First-principles data

We ran r2SCAN+rVV10 on TiFePtNi [Pmmm, #47] (cell parameters taken from MnFePtNi) (remark: doubtful) and found that its density of states within about 0.2 eV of the Fermi level is 0.468 states/eV per atom, its mean Fermi velocity is 3.206 10⁵ m/s, its spin polarisation near the Fermi level is -85.10 % and its largest spin moment on one atom is 2.616 μB.

When Li₂CuCl₃ [P3̄m1, #164] (pressurized to 3 GPa) is calculated with WC, the volume is 15.5 Å³/atom.

When NaCl-type CsF is calculated with HSE06@PBE, the calculated band gap is 7.25 eV. As measured, it has a band gap of 9.9 eV (rocksalt).

We ran PET-OMat-S (machine-learned potential) on Fe₃Co₂Mn [Cmmm, #65] and found that its formation energy is 0.01 eV/atom.

We ran SevenNet-0 (machine-learned potential) on Au2NiSn3 [R-3c] and found that its elastic constant C44 is 12.42 GPa.

When Ga₅PAs₄ [I4̄m2, #119] is calculated with MACE-MPA-0 (machine-learned potential), the elastic constant C44 is 48.11 GPa, the Poisson's ratio (Hill average) is 0.274, the Vickers hardness (empirical estimate) is 5.521 GPa, the longitudinal speed of sound in a polycrystal is 4.899 km/s, the transverse speed of sound in a polycrystal is 2.734 km/s and the elastic Debye temperature is 318.4 K.

When NiZnTe2 [R3m] is calculated with SevenNet-0 (machine-learned potential), the lowest optical phonon at the zone centre (negative if imaginary) is 34.98 cm⁻¹.

When alpha-Si₃N₄ [P31c, #159] (biaxially strained by -0.5% in the (112̄0) plane) is calculated with GFN1-xTB (tight binding) (remark: doubtful), the hole mass (harmonic mean over directions) is 2.451 m_e.

We ran DFT-LDA on SrAg₂Si₂ [I4/mmm, #139] and found that its density is 6.285 g/cm³, its mean distance to the nearest neighbour is 2.607 Å, its lattice constant a is 4.302 Å, its lattice constant c is 10.27 Å and its mean distance from the Si site to its 5 nearest neighbours is 2.520 Å. Experiment gives SrAg2Si2 (I4/mmm) a density of 5.94 g/cm³ (ThCr2Si2 type, X-ray density, X-ray diffraction) and a = 4.38, c = 10.48 Å (ThCr2Si2 type, X-ray diffraction).

We ran EAM (force field) on Co₂AgCu [P6̄m2, #187] and found that its volume is 13.0 Å³/atom.

We ran PET-OMAD-S (machine-learned potential) on Al₄PAs₂Sb [Pmm2, #25] and found that its bulk modulus is 66 GPa.

We ran mBJ on Al₂PAs [P3m1, #156] (shear strain of +1.2% between the [11̄00] and [0001] directions) and found that its hole mass (harmonic mean over directions) is 0.399 m_e.

When InS [P6₃/mmc, #194] is calculated with MACE-MPA-0+D3(BJ) (machine-learned potential), the elastic constant C44 is 16.58 GPa and the Poisson's ratio (Hill average) is 0.243.

When GeSi₅ [C2/m, #12] is calculated with DFT (PBEsol) (remark: doubtful: the gap is so narrow that the bands may be inverted), the electron effective mass is 0.28 m_e.

When Sr2NiGaF9 [P21] is calculated with PBE+U, the magnetic moment is 0.15 μB/atom.

We ran r2SCAN meta-GGA on InGa₃Al₂As₆ [P3m1, #156] and found that its calculated band gap is 0.69 eV.